DFT results

We ran DFT-r2SCAN on BaCuAuGe2 [I-4m2] and found that its electrons per atom (filled shells, Ba 5p) is 6.0, its band centre from the Fermi level (filled shells, Ba 5p) is -13.22 eV, its electrons per atom (filled shells, Cu 3d) is 9.8, its band centre from the Fermi level (filled shells, Cu 3d) is -2.84 eV, its electrons per atom (filled shells, Au 5d) is 9.6 and its band centre from the Fermi level (filled shells, Au 5d) is -5.00 eV.
We ran r²SCAN+rVV10 on Na3Ba3SbAs2 [P-62m] and found that its electrons per atom (filled shells, Ba 5p) is 6.0, its band centre from the valence band top (filled shells, Ba 5p) is -13.36 eV, its electrons per atom (filled shells, Sb 5s) is 1.7, its band centre from the valence band top (filled shells, Sb 5s) is -8.10 eV, its electrons per atom (filled shells, Sb 5p) is 4.8 and its band centre from the valence band top (filled shells, Sb 5p) is -1.24 eV.
We ran r²SCAN+rVV10 on Ca6RhSb2 [P-62m] and found that its electrons per atom (filled shells, Rh 4d) is 9.0, its band centre from the Fermi level (filled shells, Rh 4d) is -1.83 eV, its electrons per atom (filled shells, Sb 5s) is 1.8, its band centre from the Fermi level (filled shells, Sb 5s) is -9.47 eV, its electrons per atom (filled shells, Sb 5p) is 4.9 and its band centre from the Fermi level (filled shells, Sb 5p) is -2.61 eV.
When K11In6Bi9 [P-1] is calculated with r²SCAN+rVV10, the electrons per atom (filled shells, K 3p) is 6.0, the band centre from the valence band top (filled shells, K 3p) is -14.93 eV, the electrons per atom (filled shells, In 5s) is 1.2, the band centre from the valence band top (filled shells, In 5s) is -5.26 eV, the electrons per atom (filled shells, In 5p) is 1.9 and the electrons per atom (filled shells, Bi 6s) is 1.7.
We ran DFT-r2SCAN on ScZrAu2Zn2 [P-3m1] and found that its electrons per atom (filled shells, Sc 3d) is 2.0, its band centre from the Fermi level (filled shells, Sc 3d) is -2.03 eV, its electrons per atom (filled shells, Zr 4d) is 3.4, its band centre from the Fermi level (filled shells, Zr 4d) is -2.13 eV, its electrons per atom (filled shells, Au 5d) is 9.6 and its band centre from the Fermi level (filled shells, Au 5d) is -5.14 eV.
We ran r²SCAN+rVV10 on Ba2PtAs3 [Fmmm] and found that its electrons per atom (filled shells, As 4p) is 4.0 and its band centre from the Fermi level (filled shells, As 4p) is -2.95 eV.
We ran r²SCAN+rVV10 on C5H9Al3FN2O12P3 [P-1] and found that its electrons per atom (filled shells, N 2p) is 3.1, its band centre from the valence band top (filled shells, N 2p) is -5.69 eV, its electrons per atom (filled shells, H 1s) is 0.7, its band centre from the valence band top (filled shells, H 1s) is -5.55 eV, its electrons per atom (filled shells, Al 3p) is 0.7 and its band centre from the valence band top (filled shells, Al 3p) is -4.96 eV.
We ran DFT-r2SCAN on Na3AlO3 [P2_1/c] and found that its electrons per atom (filled shells, Al 3p) is 0.8, its band centre from the valence band top (filled shells, Al 3p) is -2.47 eV, its electrons per atom (filled shells, O 2p) is 5.3 and its band centre from the valence band top (filled shells, O 2p) is -1.44 eV.
We ran DFT-r2SCAN on CaAu2Al [R-3m] and found that its electrons per atom (filled shells, Au 5d) is 9.7, its band centre from the Fermi level (filled shells, Au 5d) is -5.10 eV, its electrons per atom (filled shells, Al 3p) is 2.8 and its band centre from the Fermi level (filled shells, Al 3p) is -3.20 eV.
We ran r²SCAN+rVV10 on PaHCl [R-3m] and found that its electrons per atom (filled shells, Cl 3p) is 5.1 and its band centre from the Fermi level (filled shells, Cl 3p) is -5.10 eV.
We ran DFT-r2SCAN on Ba2SnTaO6 [I4/m] and found that its electrons per atom (filled shells, Ba 5p) is 5.9, its band centre from the Fermi level (filled shells, Ba 5p) is -13.99 eV, its electrons per atom (filled shells, Sn 5s) is 1.2, its band centre from the Fermi level (filled shells, Sn 5s) is -6.39 eV, its electrons per atom (filled shells, Sn 5p) is 1.0 and its band centre from the Fermi level (filled shells, Sn 5p) is -6.91 eV.
We ran DFT-r2SCAN on Pt2NiIn [P4/mmm] and found that its electrons per atom (filled shells, In 5p) is 2.2 and its band centre from the Fermi level (filled shells, In 5p) is -4.56 eV.